{"formula": "diamond cubic Si", "case": "Au interstitial, charge 0, spin 1/2, about Td symmetry, nucleus: Si with 4 Si at 2.35 to 2.36 Å, 4.55 Å from the atom with the most spin, mean of 12 alike", "xc": "DD-PBE0 on HSE06 geometries", "remark": "this charge is never the stable one; probably depends on the cell's size", "net spin within the atom's Voronoi cell [electrons]": 0.010}
{"formula": "4H-SiC", "case": "Cr substitutional on Si, 4H polytype, charge +1, spin 1/2, on the hexagonal site of Si, about C1 symmetry, nucleus: Si with 4 C at 1.87 to 1.91 Å, 3.1 Å from the atom with the most spin, the higher in isotropic coupling's size of 2 such", "xc": "HSE06 hybrid DFT", "net spin within the atom's Voronoi cell [electrons]": 0.008, "s-orbital spin population in the atom's PAW sphere [electrons]": 0.002, "p-projected spin magnetization within the atom's PAW sphere [electrons]": 0.006}
{"formula": "beta-Si3N4", "sg": "P63/m, #176", "case": "Au substitutional on Si, charge +1, spin 1, about C1 symmetry, nucleus: Si with 4 N at 1.70 to 1.77 Å, 1.77 Å from the atom with the most spin", "xc": "DD-PBE0 on HSE06 geometries", "net spin within the atom's Voronoi cell [electrons]": 0.002}
{"formula": "hafnium zirconium oxide (HfZrO4)", "sg": "Pc, #7", "case": "H interstitial, polar orthorhombic phase, Hf and Zr in alternate (001) planes, charge 0, spin 1/2, about C1 symmetry, nucleus: O with 2 Hf at 2.12 to 2.27 Å and 2 Zr at 2.14 to 2.22 Å, 2.22 Å from the atom with the most spin", "xc": "r2SCAN on HSE06 geometries", "remark": "this charge is never the stable one", "net spin within the atom's Voronoi cell [electrons]": 0.054}
{"formula": "m-HfO2", "case": "Ru interstitial, charge +1, spin 1/2, about Ci symmetry, nucleus: Ru with 4 O at 2.06 to 2.07 Å and 2 Hf at 2.52 Å, part of the defect and with the most spin", "xc": "PBEsol on HSE06 geometries", "net spin within the atom's Voronoi cell [electrons]": 0.797}
{"formula": "zinc blende SiGe", "case": "missing Ge atom adjacent to a missing Si atom, an ordered alloy, charge -3, spin 1/2, about C1 symmetry, nucleus: Si with 4 Ge at 2.41 to 2.45 Å, 5.69 Å from the atom with the most spin", "xc": "HSE06 hybrid DFT", "remark": "sensitive to the k-mesh", "net spin within the atom's Voronoi cell [electrons]": 0.047, "s-orbital spin population in the atom's PAW sphere [electrons]": 0.004, "p-projected spin magnetization within the atom's PAW sphere [electrons]": 0.015, "N_d↑ − N_d↓ in the atom's PAW sphere [electrons]": 0.001}
{"formula": "hexagonal La2O3", "sg": "P-3m1, #164", "case": "H interstitial adjacent to the H interstitial, charge -1, spin 1/2, about C2 symmetry, nucleus: La with 7 O at 2.35 to 2.87 Å and 1 H at 2.66 Å, 4.78 Å from the atom with the most spin, mean of 2 alike", "xc": "HSE06 hybrid DFT", "remark": "this charge is never the stable one", "net spin within the atom's Voronoi cell [electrons]": 0.003, "p-projected spin magnetization within the atom's PAW sphere [electrons]": 0.001, "N_d↑ − N_d↓ in the atom's PAW sphere [electrons]": 0.001}
{"formula": "α-quartz SiO2", "sg": "P3221", "case": "Cr on Si's site, charge 0, spin 1, about C2 symmetry, nucleus: Si with 4 O at 1.61 to 1.62 Å, 3.13 Å from the atom with the most spin, mean of 2 alike, the lower in isotropic coupling's size of 2 such", "xc": "r2SCAN on HSE06 geometries", "net spin within the atom's Voronoi cell [electrons]": 0.005}
{"formula": "wurtzite AlN", "sg": "P63mc, #186", "case": "C substitutional on N, charge +1, spin 1, about C1 symmetry, nucleus: Al with 3 N at 1.86 to 1.89 Å and 1 C at 1.97 Å, 1.97 Å from the atom with the most spin", "xc": "PBEsol on HSE06 geometries", "net spin within the atom's Voronoi cell [electrons]": 0.010}
{"formula": "sinoite (Si2N2O)", "case": "missing N atom, charge -2, spin 1/2, about C1 symmetry, nucleus: Si with 1 O at 1.63 Å and 3 N at 1.72 to 1.74 Å, 5.13 Å from the atom with the most spin", "xc": "HSE06 hybrid DFT", "net spin within the atom's Voronoi cell [electrons]": 0.011, "s-orbital spin population in the atom's PAW sphere [electrons]": 0.004, "p-projected spin magnetization within the atom's PAW sphere [electrons]": 0.005}
{"formula": "InGaZnO4", "sg": "P2/m", "case": "W on In's site next to a vacancy of Ga, Ga and Zn ordered in rows, charge +1, spin 1/2, on the In site with 6 O at a mean 2.19 Å, about C1 symmetry, nucleus: W with 7 O at 1.79 to 2.41 Å, part of the defect, 4.52 Å from the atom with the most spin", "xc": "HSE06 hybrid DFT", "remark": "not fully relaxed", "net spin within the atom's Voronoi cell [electrons]": 0.000}
{"formula": "zinc blende GaP", "case": "missing Ga atom adjacent to a missing P atom, charge -3, spin 1/2, about Cs symmetry, nucleus: P with 4 Ga at 2.35 to 2.39 Å, 2.39 Å from the atom with the most spin, mean of 2 alike", "xc": "r2SCAN on HSE06 geometries", "net spin within the atom's Voronoi cell [electrons]": 0.058}
{"formula": "C", "sg": "Fd-3m, #227", "case": "H interstitial, charge 0, spin 1/2, about D3d symmetry, nucleus: C with 4 C at 1.48 to 1.55 Å, 1.48 Å from the atom with the most spin, mean of 6 alike", "xc": "r2SCAN on HSE06 geometries", "net spin within the atom's Voronoi cell [electrons]": -0.007}
{"formula": "rutile SnO2", "sg": "P42/mnm, #136", "case": "Fe substitutional on Sn, charge +1, spin 3/2, about D2h symmetry, nucleus: Sn with 6 O at 2.06 to 2.08 Å, 5.74 Å from the atom with the most spin, mean of 8 alike", "xc": "PBEsol on HSE06 geometries", "remark": "the ground state is unsure", "net spin within the atom's Voronoi cell [electrons]": 0.000}